Simulation summary

* N2VZr2 (space group No. 12): PET-MAD-S 1.6 (machine-learned potential) cell volume per atom 12.8 Å³ per atom